{"formula": "Ga₃Al₃Te₂SeS₃", "sg": "P31m", "xc": "mTASK", "electron band mass [mₑ]": 0.58}